Computed values

crystal; system; theory; remark; log10 of the uptake rate on O-covered Ru over that on SiO2 (150 °C); log10 of the uptake rate on O-covered Ru over that on SiO2 (250 °C); log10 of the uptake rate on O-covered Ru over that on SiO2 (350 °C)
Ru(0001), with a quarter layer of O in hcp hollows (2×2) versus amorphous SiO2 with 4.1 OH per nm²; initial uptake of tetrakis(ethylmethylamido)hafnium with no inhibitor, precursor partial pressure 10 Pa; transition-state theory on rev-vdW-DF2//r2SCAN+rVV10 (no better than guessing on published processes); "this method missed its lab check on sticking probabilities; first steps on ideal surfaces, not a film's selectivity; one patch of a glass that a learned potential made; the slab has a lower form; this approach missed its lab check on selectivity; uptake on O-covered Ru may be too high; uptake on SiO2 may be too high"; 0.0; 0.0; 0.0